Q: What does rev-vdW-DF2 give for CH$_3$NH* dissociation to CH$_3$N* + H* at the (111) surface of iridium (remark: not checked against measurements)?
A: The energy of reaction with all species adsorbed separately is -0.46 eV.

Task: estimate the PBE0-D3(BJ)/SMD//B3LYP-D4 with no outer waters result for the aqueous conversion of [Zn(C3H6NO2)(H2O)4]⁺ (octahedral, singlet, ligand bound by 1 amine N and 1 carboxyl O) to [Zn(C3H6NO2)(H2O)3]⁺ (trigonal bipyramidal, singlet, ligand bound by 1 amine N and 1 carboxyl O) (balanced by liquid water; ligand, in any protonation state: β-alaninate) (remark: not checked against measurements).
Answer: Gibbs energy change under standard-state conditions at 25 °C 3.4 kJ/mol

Task: estimate the scalar-relativistic r2SCAN result for the N + Rb system (two neutral atoms in free space) (zero of energy at infinitely separated atoms, lowest electronic state obtained) (remark: not checked against measurements).
Answer: V(r = 0.45 Å) 763.8 eV, V(r = 0.5 Å) 567.7 eV, V(r = 0.6 Å) 332.9 eV, V(r = 0.7 Å) 202.2 eV, V(r = 0.8 Å) 121.8 eV and V(r = 0.9 Å) 72.51 eV

Q: What does r2SCAN+rVV10 with HSE06 band edges give for Au on Mo's site in 2H-MoS2 [P63/mmc] (in the growth that favours it most, with chemical potentials relative to the elements of -0.18 eV for Au and -2.97 eV for Mo) (remark: a lower state may be missing; not checked against measurements)?
A: The charge-state -2 formation energy (E$_F$ at the VB maximum) is 6.27 eV.

Task: estimate the scalar-relativistic r2SCAN result for an isolated pair of neutral Na and Nb atoms (lowest electronic state found, classical scattering by the repulsive part of the potential, Nb striking Na at rest, by laboratory energy) (remark: not checked against measurements).
Answer: nuclear stopping cross-section ε$_n$ at an incident energy of 504 eV 554 eV Å², nuclear stopping cross-section ε$_n$ at an incident energy of 1512 eV 916 eV Å², nuclear stopping cross-section ε$_n$ at an incident energy of 5041 eV 1520 eV Å² and nuclear stopping cross-section ε$_n$ at an incident energy of 15124 eV 2120 eV Å²

Task: estimate the G0W0@PBEsol on r2SCAN+rVV10 geometries result for BaSnO$_3$ with the perovskite structure (pseudomorphic (001) layer, equibiaxial strain +1%, crystal symmetry P4/mmm) (remark: not checked against measurements).
Answer: calculated bandgap energy 2.45 eV

Q: What does DD-r2SCAN give for a $\mathrm{Si_{Hf}}$ center in monoclinic HfO$_2$ (ground-state structure at each charge state q) (remark: not checked against measurements)?
A: The relaxation volume in charge state -1 with the Fermi level at the valence band maximum is 5.8 Å³ and the charge-state -1 relaxation volume, Fermi level pinned to the conduction band edge is 4.5 Å³.

Task: estimate the GGA-PBEsol result for NbPd2 [Immm] (remark: not checked against measurements).
Answer: total Fermi surface area, summed over both spins 37.3 Å⁻², average Fermi velocity 6.09 ×10⁵ m/s and N(E$_F$) 0.601 states/(eV atom)

Q: What does r2SCAN+rVV10 give for the reaction MoCp2H2 → C10H11Mo* + H* (by C-H scission; MoCp2H2 = bis(cyclopentadienyl)dihydridomolybdenum) at a full inhibitor layer of acetic acid (bound by AcOH → C2H3O2* + ½ H2; 7.4 per nm²), less one molecule per cell, on W(110) (clean surface) (1.48 nm² surface unit cell) (remark: not checked against measurements; a higher saddle may lie on the way)?
A: The apparent activation energy relative to the separated reactants is 2.98 eV and the activation barrier from the adsorbed state is 3.42 eV.

Q: What does r2SCAN+rVV10 give for a single Cu adatom on a pseudomorphic Zn bilayer on Cu(111) (remark: the added element's arrangement is assumed)?
A: The d$_{min}$(adatom–Zn) at the saddle point of the lowest-energy hopping path is 2.31 Å, the transition-state height above the clean surface's topmost atom, for the lowest-barrier hop is 1.58 Å, the q$_{Bader}$ at the saddle point of the easiest hop is -0.01 e and the absolute Hirshfeld spin moment of the adatom at the saddle point of the easiest hop is 0.00 μ_B.

Task: estimate the RPBE//rev-vdW-DF2 result for the reaction RuCp2* → Ru(cyclo[CCHCHCHCH])(Cp)* + H* on Ru(0001) precovered with 1.9 (Cp) per nm² (1.59 nm² surface supercell) (remark: it binds differently on the clean surface).
Answer: change in transition-state energy from the clean surface, with both energies relative to the gas 0.51 eV

Q: What does DFT-LDA give for Al$_{0.75}$Sc$_{0.25}$N (wurtzite), La content 8.33% of cation sites (no applied stress, one SQS realization with cell contents Al$_{32}$Sc$_{12}$La$_4$N$_{48}$) (remark: not checked against measurements)?
A: The unit-cell edge length a is 3.272 Å and the lattice constant c is 5.027 Å.

Task: estimate the rev-vdW-DF2 + harmonic transition-state theory result for indiffusion of atomic oxygen at the aluminum/iridium-terminated IrAl(110) surface (O coverage 9.8 nm⁻² (5 per cell), least strongly bound atom, lowest-energy adsorption site → lowest-energy subsurface site (depth ≤ 2.15 Å), others stay on the surface) (remark: not checked against measurements; the saddle leads to a state with another adatom moved).
Answer: decadic logarithm of the 200 °C rate coefficient in s⁻¹ -8.2, decadic logarithm of the 300 °C rate coefficient in s⁻¹ -4.6 and decadic logarithm of the 400 °C rate coefficient in s⁻¹ -2.0

Task: estimate the r2SCAN with half a core hole result for an O atom (neighbours In at 2.08 Å (which has 5 O), In at 2.11 Å (6 O), In at 2.16 Å (6 O)) in amorphous In-Ga-Zn oxide (In:Ga:Zn = 10:1:1) (defect-free, quenched sample 2, 1 eV broadening, energy scale calibrated to ZnO's measured peak) (remark: not checked against measurements; a learned potential made the glass).
Answer: O K-edge XANES peak height (absolute cross section, peak 1 of 2) 0.99 Mb and absolute height of the 2nd of 2 peaks in the oxygen K-edge absorption spectrum 1.01 Mb

Task: estimate the r2SCAN+rVV10//rev-vdW-DF2 result for surface decomposition of CH$_2$CHC* to CHCHC* + H* on the Al termination of Al$_3$Ta(110) (remark: not checked against measurements).
Answer: energy of reaction with all species adsorbed separately 0.35 eV

Task: estimate the r2SCAN+rVV10 result for 12.5 cat.% Y-doped monoclinic (P21/c) HfO$_2$ with charge-compensating vacancies on 3.12% of the oxygen sites and the dopants filling consecutive cation planes perpendicular to the c axis of the polar phase (unstrained Hf$_{28}$Y$_4$O$_{62}$ supercell) (remark: not checked against measurements).
Answer: K$_{VRH}$ 200 GPa and modulus of rigidity (Hill average) 92 GPa